compound	symmetry	theory	remark	K_0 [GPa]
orthorhombic Sr8ZnAg	No. 65	DFT-HSE06	-	15
monoclinic Sr3Mg2Zn7	No. 12	PET-OMAD-S (machine-learned potential)	-	41
MgCd3HgSeTe4	P1	PET-OMat-S+D3(BJ) (machine-learned potential)	-	41
CaPdBN	P4/nmm	DFT-PBEsol	-	133
orthorhombic RbKAuBr4	No. 47	PET-OMAD-S (machine-learned potential)	-	12
MgCu4P2	P42/mnm	MACE-MPA-0 (machine-learned potential)	-	104
rhombohedral YTi6Sn4	No. 166	DFT-PBEsol	-	109
cubic Sc6AlGaO	No. 216	DFT (LDA)	-	88
Ca2AlGeP	P21/m	PET-OMat-S+D3(BJ) (machine-learned potential)	-	53
Pb6S2TeSe3	Cm	DFT-PBEsol	-	54
rhombohedral Pt3Zn2	No. 166	SevenNet-l3i5 (machine-learned potential)	-	171
hexagonal NbMo2C3	No. 190	SevenNet-l3i5 (machine-learned potential)	-	293
Sr4Ni4Sn7Si	Cm	DFT-r2SCAN	-	66
rhombohedral Zn4CuAg3	No. 166	DFT-PBEsol	-	116
monoclinic Ba2SrSTeSe	No. 6	SevenNet-0 (machine-learned potential)	-	36
Ca3Y3P3Te2S	Cm	DFT-HSE06	-	60
LiAg4Cu	Amm2	PET-MAD-S 1.6 (machine-learned potential)	-	81
tetragonal Nb8Au	No. 139	DFT-PBEsol	-	190
Cu4As	I4/m	PET-MAD-S 1.6 (machine-learned potential)	-	118
trigonal CaAu2AgZn2	No. 164	PET-OMAD-S (machine-learned potential)	-	72
BeCu3Se2Te2	C2	PET-MAD-S 1.6 (machine-learned potential)	-	65
monoclinic Ca6SeTe5	No. 12	DFT-PBEsol	-	42
tetragonal LaNiN	No. 131	DFT-HSE06	-	130
monoclinic NaLiZnO2	No. 12	MACE-MPA-0+D3(BJ) (machine-learned potential)	doubtful: it relaxed to a cell whose proportions differ from the given one's by over 8%	76